Simulation summary

compound  space group  method  B_0 [GPa]
NaGaSSe  P3m1  MACE-MPA-0 (machine-learned potential)  46